Ti-Nb-Rh-In compound TiNbRh6In4 in I4/mmm / optB88-vdW (remark: doubtful: it includes the strain energy of another functional's geometry) / energy of mixing ΔE_mix (reference states: TiRh3In2 and NbRh3In2, both in space group P4/mmm) 16.25 meV/atom
ScSbNi2O6 in R3, vanadium-on-nickel substitution (site 2 of 2), 1 of 8 replaced / GGA-PBEsol / cell spin magnetic moment 0.995 μ_B
Zr4CoPd in P4/mcc, neutral Pd vacancy, 24-atom cell / PBEsol+DMFT / largest lasting magnetic moment of any d shell in the paramagnetic regime 0.137 μ_B / maximum equal-time d-shell moment 1.448 μ_B
KMnSbI6 in P312 / GGA-PBEsol / a 7.560 Å / cell length c 7.556 Å
Au-Ag compound AuAg in Pmma, (110) surface plane, film 12.2 angstroms in thickness / v2-sregTM / DOS near E_F (about ±0.2 eV) 0.289 states/eV per atom
Hf-Ti-Nb-Sn compound HfTiNbSn, (110) film, thickness ≈ 12 Å, Pb substituted for the outermost Sn / r²SCAN / electron work function 4.38 eV
HfCoSi in Pnma, neutral Si interstitial, 24-atom cell, from the pure elements / LDA (remark: doubtful: it includes the strain energy of another functional's geometry) / E_f 2.08 eV
sodium indium iodide (NaIn2I3) in Immm / GGA-PBEsol / volume 37.4 Å3/atom